Formula & Case & Functional & Remark & Kinetic energy of the reflected Ar [eV] & Share of its energy that the reflected Ar keeps [%] & Exit angle of the reflected Ar (from the normal) [degrees] & Scattering angle of the reflected Ar (from its incident direction) [degrees] \\
\hline
bare (110) face of Mo & one impact of a neutral 25 eV Ar atom, incident along the normal, aimed at a point 0.1 Å from the middle of the widest gap between the top atoms, on a line that passes 1.56 Å from Mo at the top and 1.72 Å from Mo at the top, slab at 0 K & r²SCAN molecular dynamics & not checked against measurements; one trajectory, not a mean & 2.44 & 9.8 & 3 & 177 \\
Cl-terminated Si0.5Ge0.5(100)-(2×1) (one Cl per dimer atom) & one impact of a neutral 25 eV Ar atom, incident along the normal, aimed at a point 0.1 Å from the highest atom, which is Cl, on a line that passes 0.10 Å from Cl 2.0 Å above the top and 0.75 Å from Ge at the top, slab at 0 K & r²SCAN molecular dynamics & not checked against measurements; one trajectory, not a mean & 1.55 & 6.2 & 28 & 152 \\